Calculated properties

alpha-GaN, pair made of an indium-for-gallium substitution and a native nitrogen interstitial, total magnetic moment 1 μB for q = 0 and 0 μB for q = -1
functional: DD-r²SCAN
remark: the pair isn't bound at some charges; such values missed their lab check
vertical photoionization energy (electron release from charge -1): 1.71 eV
vertical emission energy if radiative (hole capture at charge -1): 1.98 eV